crystal; method; remark; point-defect segregation energy from bulk IrAl (negative if exothermic) [eV]
vacancy-mediated diffusion of substitutional Ag paired with a vacancy on the Al sublattice along the Σ3 (111)[11̄0] symmetric tilt boundary of CsCl-type IrAl; RPBE; not checked against measurements; 0.92